{"formula": "TiN (100), bare", "case": "full inhibitor layer of diethyl disulfide (bound by Et2S2 → 2 C2H5S*), 1.78 nm² cell, 2.8 molecules per nm²", "xc": "RPBE//r2SCAN+rVV10", "remark": "r2SCAN+rVV10 missed its lab check on layers' densities and losses; its electronic state is in doubt", "mean ΔE_rxn per molecule [eV]": -0.67, "re-adsorption reaction energy of the least strongly bound molecule [eV]": 0.04}
{"formula": "clean Cu(111)", "case": "full inhibitor layer of butyltrihydroxysilane (bound by Si(nBu)(OH)3 → SiC4H11O3* + ½ H2), 1.48 nm² cell, 5.4 molecules per nm²", "xc": "optB88-vdW//r2SCAN+rVV10", "remark": "r2SCAN+rVV10 missed its lab check on layers' densities and losses", "mean ΔE_rxn per molecule [eV]": -1.31, "re-adsorption reaction energy of the least strongly bound molecule [eV]": -1.78}
{"formula": "clean Ru(0001)", "case": "full inhibitor layer of butylamine (bound by BuNH2 → C4H10N* + ½ H2), 1.57 nm² cell, 2.5 molecules per nm²", "xc": "r2SCAN+rVV10", "remark": "this method missed its lab check on layers' densities and losses", "mean ΔE_rxn per molecule [eV]": -1.12, "re-adsorption reaction energy of the least strongly bound molecule [eV]": -0.84}
{"formula": "a-HfO2 slab with 6.7 surface OH per nm²", "case": "full inhibitor layer of iodoethane (bound by EtI → C2H5* + I*), 1.19 nm² cell, 1.7 molecules per nm²", "xc": "HSE06-D3(BJ)//r2SCAN+rVV10", "remark": "r2SCAN+rVV10 missed its lab check on layers' densities and losses; one patch of a glass that a learned potential made", "mean ΔE_rxn per molecule [eV]": -1.51, "re-adsorption reaction energy of the least strongly bound molecule [eV]": -1.56}